Calculated properties

With DFT-PBE, we obtain for tantalum niobium oxide (TaNbO5) in P2/m, #10 (+2.25% equibiaxial strain in (001), other strain components zero) an electron band mass of 1.24 m_e.
With hybrid DFT (HSE06), we obtain for ScInYN3 in P-3m1 a calculated minimum direct band gap of 2.009 eV.